Simulation summary

[PBEsol] Rh2ZnAl [P4/mmm]: C13 = 151.4 GPa, C33 = 312.3 GPa, C44 = 120.5 GPa, Hill-averaged Poisson ratio = 0.284, isotropic aggregate VP = 6.055 km/s, S-wave velocity of the polycrystalline material = 3.323 km/s
[rVV10] AlAsGeSe [P3m1]: C13 = 16.40 GPa, C33 = 31.62 GPa, C44 = 10.80 GPa, Hill-averaged Poisson ratio = 0.255
[PBEsol] Ga2AlNP2 [I-4m2]: C13 = 79.04 GPa, C33 = 154.6 GPa, C44 = 68.13 GPa, Hill-averaged Poisson ratio = 0.273, empirical Vickers hardness estimate = 8.497 GPa, isotropic aggregate VP = 6.748 km/s
[PBEsol] HgSnCl6 [R-3]: C13 = 18.34 GPa, C33 = 49.25 GPa, C44 = 6.96 GPa, Hill-averaged Poisson ratio = 0.345, isotropic aggregate VP = 2.759 km/s, S-wave velocity of the polycrystalline material = 1.342 km/s
[optB88-vdW] LiCuSc2Te4 [I-42m]: C13 = 31.91 GPa, C33 = 45.76 GPa, C44 = 9.61 GPa, Hill-averaged Poisson ratio = 0.395, isotropic aggregate VP = 3.307 km/s, S-wave velocity of the polycrystalline material = 1.377 km/s
[PBEsol] BaPdTe2 [I-4m2]: C13 = 43.52 GPa, C33 = 77.45 GPa, C44 = 20.79 GPa, free-carrier plasma energy averaged over all directions = 2.927 eV, free-carrier plasma energy in the ab plane = 3.033 eV, Drude ħω_p (c-axis component) = 2.703 eV
[PBEsol] ZrAu2Zn [P4/mmm]: C13 = 129.9 GPa, C33 = 188.9 GPa, C44 = 76.21 GPa, free-carrier plasma energy averaged over all directions = 6.585 eV, free-carrier plasma energy in the ab plane = 7.154 eV, ⟨ρλ⟩ (orientational average) = 8.645 10⁻¹⁶ Ω m²
[HSE06] Ir2ZnGa [P4/mmm]: C13 = 170.6 GPa, C33 = 361.5 GPa, C44 = 122.5 GPa, Hill-averaged Poisson ratio = 0.295, isotropic aggregate VP = 4.966 km/s, S-wave velocity of the polycrystalline material = 2.678 km/s